PBEsol on HSE06 geometries predicts that a vacancy–Ag defect pair (Vac$_{Zn}$–Ag$_{Zn}$) in wurtzite zinc monoxide in P6$_{3}$mc (charge -2, spin 1/2, about Cs symmetry, nucleus: Zn with 4 O at 1.89 to 1.99 Å, 3.19 Å from the atom with the most spin, mean of 2 alike) (remark: the isotropic part lacks core polarization) has a ⁶⁷Zn Fermi contact parameter a of -6.70 MHz and an axial component (A∥ − A$_{iso}$)/2 of the ⁶⁷Zn hyperfine tensor of -1.09 MHz.
DD-PBE0 on HSE06 geometries gives a Zn–Hf defect pair (Zn$_{Ga}$–Hf$_{In}$) in indium gallium zinc oxide (InGaZnO$_{4}$) in P2/m (Ga and Zn ordered in rows, charge +1, spin 1/2, on the In site with 6 O at a mean 2.19 Å, about Cs symmetry, nucleus: Zn with 4 O at 1.96 to 1.99 Å, part of the defect, 2.64 Å from the atom with the most spin) (remark: the isotropic part lacks core polarization) a ⁶⁷Zn Fermi contact parameter a of -12.0 MHz and an axial component (A∥ − A$_{iso}$)/2 of the ⁶⁷Zn hyperfine tensor of 1.15 MHz.
PBEsol on HSE06 geometries gives a Zr–Zn defect pair (Zr$_{Al}$–Zn$_{Al}$) in wurtzite aluminium nitride (charge +1, spin 1/2, about Cs symmetry, nucleus: Zn with 4 N at 1.96 to 2.18 Å, part of the defect, 2.18 Å from the atom with the most spin) (remark: the isotropic part lacks core polarization) a ⁶⁷Zn Fermi contact parameter a of -20.1 MHz and an axial component (A∥ − A$_{iso}$)/2 of the ⁶⁷Zn hyperfine tensor of 8.35 MHz.
r²SCAN on HSE06 geometries predicts that Zn on Ga's site next to a vacancy of N in wurtzite GaN in P63mc (charge +1, spin 1/2, about Cs symmetry, nucleus: Zn with 3 N at 1.95 to 1.96 Å, part of the defect, 3.5 Å from the atom with the most spin) (remark: this charge is never the stable one; the isotropic part lacks core polarization) has a ⁶⁷Zn Fermi contact parameter a of -6.04 MHz and an axial component (A∥ − A$_{iso}$)/2 of the ⁶⁷Zn hyperfine tensor of 3.43 MHz.